First-principles data

Formula  Space group  Functional  Surface energy per unit area [J m⁻²]
La3Mg7Sn4(100) slab  C2/m, no. 12  DFT-r2SCAN  0.86